formula & functional & GB energy [J m⁻²] & volume expansion per unit boundary area [angstrom] \\
\hline
Cu Σ13(320) grain boundary & PET-MAD (a learned potential) & 0.83 & 0.247 \\